First-principles data

1. Ga<sub>2</sub>AlB<sub>2</sub>P<sub>5</sub> (Cm, monoclinic): r2SCAN formation energy -0.37 eV per atom
2. Mg<sub>2</sub>Zn<sub>2</sub>S<sub>3</sub>Se (Pm, monoclinic): PET-OMat-S (machine-learned potential) formation energy -1.08 eV per atom
3. Sr<sub>2</sub>Mg<sub>3</sub>O<sub>5</sub> (Immm, orthorhombic): mBEEF (remark: doubtful: it includes the strain energy of another functional's geometry) formation energy -2.83 eV per atom
4. TaCuSe2 (P63mc): PET-OMat-S (machine-learned potential) formation energy -0.48 eV per atom
5. V3Ru (Cmcm): r2SCAN+rVV10 formation energy -0.34 eV per atom
6. Cu<sub>4</sub>ZrTe<sub>4</sub> (I-42m, tetragonal): PET-OMAD-S (machine-learned potential) formation energy -0.27 eV per atom
7. SrCaSi (F-43m): PBEsol formation energy -0.40 eV per atom
8. Mg2AuAg (Fm-3m), started as I4/mmm: PBEsol formation energy -0.44 eV per atom
9. Sr<sub>2</sub>AgHg (Amm2, orthorhombic): PET-OMAD-S (machine-learned potential) formation energy -0.41 eV per atom
10. Mo<sub>8</sub>SiGe<sub>3</sub> (P422, tetragonal): TM formation energy -0.16 eV per atom
11. TaVAu10 (Imm2): HSE06 (remark: not the ground state; doubtful) formation energy -0.06 eV per atom
12. RbCdSbBr3Cl3 (P1): r2SCAN+SOC formation energy -1.32 eV per atom
13. AlSiTe3 (C2/m): r2SCAN (remark: doubtful: it includes the strain energy of another functional's geometry) formation energy -0.33 eV per atom
14. Al<sub>5</sub>P<sub>2</sub>As<sub>2</sub>N (R3m, rhombohedral): r2SCAN formation energy -0.62 eV per atom
15. TiIrCu (I4mm): MACE-MPA-0 (machine-learned potential) formation energy -0.49 eV per atom
16. Ca<sub>2</sub>IrPt<sub>3</sub> (R-3m, rhombohedral): r2SCAN formation energy -0.90 eV per atom